1. C2/c Nb2O5(100) on P63mc MoN(11-20): r²SCAN+rVV10 (remark: this method missed its lab check) electronic permittivity of the film along the normal 5.81